DFT results

| Compound | Symmetry | Theory | Result |
|---|---|---|---|
| Cs6Au2BrCl3 | C2/m | r2SCAN+rVV10 shifted to the HSE06 gap | refractive index at 589 nm (at 36° from c) 1.84; refractive index at 589 nm (at 50° from a) 1.85; refractive index at 589 nm (along b) 1.85 |
| Tl3SmBi2S6 | C2/m | r2SCAN+rVV10 shifted to the HSE06 gap | refractive index at 589 nm (along b) 3.79; refractive index at 589 nm (at 50° from a) 3.80; refractive index at 589 nm (at 32° from c) 3.83 |
| orthorhombic PuOsH5 | #63 | r2SCAN shifted to the HSE06 gap | refractive index at 589 nm (along a) 2.93; refractive index at 589 nm (along b) 2.84; refractive index at 589 nm (along c) 3.07 |
| orthorhombic NaTl3Nb4O9(PO4)2 | #40 | r2SCAN shifted to the HSE06 gap | refractive index at 589 nm (along a) 2.23; refractive index at 589 nm (along b) 2.18; refractive index at 589 nm (along c) 2.15 |